crystal & symmetry & case & functional & remark & result \\
\hline
hexagonal Ni3N & P6322 & +2.4% (10-10) biaxial strain & PBEsol+DMFT & - & calculated electronic band gap 0.00 eV \\
hexagonal MgV4GaC2 & P-6m2 & - & PBEsol & - & formation energy -0.45 eV atom⁻¹ \\
monoclinic Sr2MgAlIn2 & Cm & - & HSE06 & - & V/N 29.0 Å³ per atom \\
orthorhombic In2S2Se & Immm & - & optB88-vdW & doubtful: the gap is so narrow that the bands may be inverted & electron effective mass 0.07 m_e \\
tetragonal RbLi2TeF & P4/mmm & - & PBEsol & without LO-TO splitting & ω_max(Γ) 346 cm-1 \\
D022 NbGa3 & - & +0.8% axial strain in the [001] direction & HSEsol & - & minimum optical phonon frequency ω_min at the Γ point (imaginary modes negative) 94.71 cm-1 \\
VNbMo4 & P-3m1 & - & PBEsol & without LO-TO splitting & ω_max(Γ) 288 cm-1 \\
hexagonal BaCuAs & P63/mmc & - & vdW-DF3-opt1 & - & formation energy -0.80 eV atom⁻¹ \\
monoclinic In4AlAsN2Sb2 & Cm & - & HSE06 & doubtful: it includes the strain energy of another functional's geometry & formation energy referenced to the Cm phases of In4AlAs3Sb2 and In4AlN3Sb2 67.01 meV atom⁻¹ \\
monoclinic K2CdSnS4 & C2 & -0.8% axial strain in the [010] direction & SevenNet-l3i5 (machine-learned potential) & - & E_strained − E_unstrained 0.054 meV atom⁻¹; uniaxial tensile stress (negative in compression) -0.071 GPa \\
orthorhombic ordered Hf0.5Zr0.5PtGa2 & Amm2 & at 8 GPa & MACE-MPA-0 (machine-learned potential) & - & minimum optical phonon frequency ω_min at the Γ point (imaginary modes negative) 77.37 cm-1 \\
orthorhombic K2LiBi & Cmcm & - & HSE06 & - & formation energy -0.50 eV atom⁻¹ \\